With PBEsol, we obtain for Mg6Ga3Si2Ge (#5) (-2.4% biaxial strain in (001), no Poisson relaxation) (remark: without LO-TO splitting) a maximum zone-center phonon frequency (no LO-TO splitting) of 360 1/cm.
With PET-OMAD-S (machine-learned potential), we obtain for MgHg3S2Te2 (#6) (remark: without LO-TO splitting) a maximum zone-center phonon frequency (no LO-TO splitting) of 340 1/cm.
With PBEsol, we obtain for SrCaAg2P2 (#164) (remark: without LO-TO splitting) a maximum zone-center phonon frequency (no LO-TO splitting) of 263 1/cm.
With PBEsol, we obtain for Ca2Co3Zn (#166) (remark: without LO-TO splitting) a maximum zone-center phonon frequency (no LO-TO splitting) of 240 1/cm.
With r2SCAN, we obtain for La2TaNb3Ir4 (#21) (remark: without LO-TO splitting) a maximum zone-center phonon frequency (no LO-TO splitting) of 273 1/cm.
With rVV10, we obtain for AsSeCl (P3m1) (+3% biaxial strain in the (0001) plane) (remark: without LO-TO splitting) a maximum zone-center phonon frequency (no LO-TO splitting) of 242 1/cm.
With PBEsol, we obtain for SrAgIn (#44) (-2.25% (001) biaxial strain) (remark: without LO-TO splitting) a maximum zone-center phonon frequency (no LO-TO splitting) of 144 1/cm.
With r2SCAN, we obtain for Ga5Al2As4Sb3 (#160) (-1% (10-10) biaxial strain) (remark: without LO-TO splitting) a maximum zone-center phonon frequency (no LO-TO splitting) of 379 1/cm.